DFT results

| formula | space group | case | method | remark | result |
|---|---|---|---|---|---|
| Mg-doped wurtzite ZnO with Mg on 66.7% of cation sites | - | (0001) thin film under -1% biaxial strain, one quasirandom Mg32Zn16O48 supercell | r2SCAN+rVV10 | - | ρ 3.857 g/cm3; effective polar phonon frequency (⊥ c) 492 cm-1; effective polar optical phonon frequency parallel to the c axis 447 cm-1 |
| La,Ta-codoped polar orthorhombic Hf0.5Zr0.5O2 (Pca2₁) with 6.25% La and 6.25% Ta on the cation sites | - | fully relaxed, single Hf14Zr14La2Ta2O64 SQS | r2SCAN+rVV10 | - | ρ 8.273 g/cm3; ω_eff of the polar phonons 293 cm-1 |
| polar orthorhombic ZrO2 whose cation sites are 3.12% Y and 3.12% Sc, with 1.56% of the O sites vacant to compensate | - | fully relaxed, single Zr30YScO63 SQS | r2SCAN+rVV10 | - | ρ 5.902 g/cm3; ω_eff of the polar phonons 303 cm-1 |
| WSi2 | I4/mmm | randomly distributed Ge_Si substitutional defects, Si-site fraction 9%, overall site fraction 5.8/100 | DFT (PBEsol) | - | mass density 10.2 g/cm3; volume dilatation referred to a perfect lattice of as many sites (uncertain by no less than 0.5 percentage points) 1.0 % |
| HfO2, tetragonal, S.G. P42/nmc, 18.8% of cation sites occupied by Ge | - | fully relaxed, single Hf26Ge6O64 SQS | r2SCAN+rVV10 | the tetragonal cell is distorted, and is tetragonal only on average | ρ 9.665 g/cm3; ω_eff of the polar phonons 262 cm-1 |
| wurtzite AlN with 25% Sr and 25% Zr on the cation sublattice | - | fully relaxed, single Al24Sr12Zr12N48 SQS | r2SCAN+rVV10 | - | ρ 4.386 g/cm3; effective polar phonon frequency (⊥ c) 455 cm-1; effective polar optical phonon frequency parallel to the c axis 391 cm-1 |
| Hf0.5Zr0.5O2 with the monoclinic P21/c structure and 12.5% cationic substitution by C | - | fully relaxed, single Hf14Zr14C4O64 SQS | r2SCAN+rVV10 | - | ρ 7.192 g/cm3; ω_eff of the polar phonons 374 cm-1 |
| Hf0.5Zr0.5O2 with the monoclinic P21/c structure and 6.25% cationic substitution by Si | - | epitaxially strained to the (001) plane of the polar phase at -3% biaxial strain, in its own lowest-energy orientation, single Hf15Zr15Si2O64 SQS | r2SCAN+rVV10 | the monoclinic phase is strongly distorted | ρ 7.914 g/cm3; ω_eff of the polar phonons 331 cm-1 |
| O-deficient, Ba-doped monoclinic Hf0.5Zr0.5O2 (P21/c), 3.12% of cation sites holding Ba and 1.56% of O sites empty for charge neutrality | - | epitaxially strained to the (001) plane of the polar phase at 0% biaxial strain, in its own lowest-energy orientation, single Zr16Hf15BaO63 SQS | r2SCAN+rVV10 | - | ρ 7.908 g/cm3; ω_eff of the polar phonons 341 cm-1 |
| wz-AlN with Zr and compensating vacancies on 6.25% and 2.08% of the cation lattice sites, respectively | - | (0001) thin film under -3% biaxial strain, one quasirandom Al44Zr3N48 supercell | r2SCAN+rVV10 | - | ρ 3.610 g/cm3; effective polar phonon frequency (⊥ c) 688 cm-1; effective polar optical phonon frequency parallel to the c axis 555 cm-1 |
| solid W(C3H6N2)(CO)5 (C3H6N2 has SMILES [C-]1=[NH+]CCN1) | - | molecular crystal, space group P-1, 2 formula units per primitive cell | rev-vdW-DF2 | - | mass density 2.427 g/cm3; lowest optical phonon frequency at Γ 27 cm-1 |
| solid Ti(mmp)2(OtBu)2 | - | molecular crystal, space group P212121, 4 formula units per primitive cell, hypothetical packing copied from the Hf analogue, an ordered model of a disordered crystal | rev-vdW-DF2 | - | mass density 1.214 g/cm3; smallest lattice constant 9.788 Å; median(a, b, c) 10.546 Å; longest lattice parameter 21.216 Å |